Computed values

crystal & space group & functional & formation energy [eV/atom] \\
\hline
Co2 Hf1 Ti1 W2 & Imm2, orthorhombic & PBEsol & -0.14 \\
Cd5 Se8 Sn3 & R-3m, rhombohedral & optPBE-vdW & -0.49 \\